Formula  Symmetry  Theory  Volume [Å³/atom]
TiOF  P4/mmm, #123  r2SCAN  10.7